First-principles data

| formula | symmetry | case | functional | remark | result |
|---|---|---|---|---|---|
| HgZn4STe4 | R3m | (11-20) surface, 8.5 Å film | HSE06 | - | average nearest-neighbor distance ⟨dNN⟩ 2.540 Å; extent of the slab's atomic coordinates along the surface normal 7.530 Å; minimum nearest-neighbour distance 2.277 Å |
| ordered Cd0.75Zn0.25S0.25Se0.75 | Pm, no. 6 | V_S×, simulation box of 32 atoms | optB88-vdW | - | calculated largest spacing between adjacent energy levels near the Fermi level 1.216 eV; calculated E_gap (HOMO-LUMO) 1.216 eV |
| Cd3Zn5Se4Te4 | R3m | Br substituting for Se (site 2 of 4), 25% Br | HSE12s | - | calculated E_gap (HOMO-LUMO) 0.000 eV |
| TaNb3W4 | I4mm | - | PET-OMat-S (machine-learned potential) | - | ΔEf -0.04 eV/atom |
| Ba2SrMg3O6 (barium strontium magnesium oxide) | C2, no. 5 | - | LAK | - | ΔEf -2.88 eV/atom |
| BaGaSnH | P3m1 | Sb substituting for Sn, 1 in 9 | r²SCAN+rVV10 | - | calculated largest spacing between adjacent energy levels near the Fermi level 0.465 eV; calculated E_gap (HOMO-LUMO) 0.000 eV |
| Sr2Bi2O5 (strontium bismuth oxide) | P21/c, no. 14 | Sb_Bi, 1-in-8 replacement | PBEsol | - | energy of substitution -0.56 eV |
| ordered Sn0.125Ge0.75Si0.125 | R3m, no. 160 | V_Ge× (site 6 of 6), simulation box of 32 atoms | r2SCAN | - | DOS within ~0.4 eV of EF 0.135 states/eV per atom |
| Cd2GeSe4 | I-42m | (101) surface, 21.0 Å film | HISS | - | ionization potential 6.81 eV |
| ordered ZnGa1.5Al1.5 | Immm, no. 71 | - | optB88-vdW | - | calculated band gap Eg 0.00 eV |
| B2 TcV | - | Cd_Tc, 1-in-16 replacement | PBEsol | - | energy of substitution 2.23 eV |
| ScGaAl4N6 (scandium gallium aluminum nitride) | P3m1, no. 156 | P_N (site 2 of 6), 1-in-24 replacement | LDA | doubtful: it includes the strain energy of another functional's geometry | energy of substitution 4.41 eV |
| (010)-oriented CsSe2TeTl surface | C2/m, no. 12 | slab thickness = 10.7 Å | PBEsol | - | ionization potential 3.83 eV |
| Hf2ZrTiIr8Zn4 | Imm2 | - | MACE-MPA-0 (machine-learned potential) | - | Voigt–Reuss–Hill shear modulus 38.87 GPa; Hill Young's modulus EH 108.5 GPa; maximum phonon frequency at Γ (simulation cell) 254.9 cm⁻¹; energy of mixing ΔE_mix (reference states: HfTiIr4Zn2 and HfZrIr4Zn2, both in space group I-4m2) 6.658 meV/atom; Poisson's ratio from the Hill-averaged bulk and shear moduli 0.395; isotropic aggregate VP 3.801 km s⁻¹ |
| (110)-oriented GeSi2 surface | I41/amd, no. 141 | H-capped slab of thickness 8.3 Å | HSE06 | - | electron affinity (EA) 3.30 eV |
| Hg2Mg2BeSe3Te2 | Cm | - | LDA | doubtful: it includes the strain energy of another functional's geometry | energy of mixing ΔE_mix (reference states: Hg2Be3Se3Te2 and Hg2Mg3Se3Te2, both in space group Cm) 25.22 meV/atom |